Compound, Symmetry, System, Functional, Distance from Si to its farthest first-shell neighbor [Å], Strain averaged over the two transverse directions [%]
W3Mo2Si10, C2/m, +0.5% uniaxial strain along [001], DFT-PBEsol, 2.632, -0.092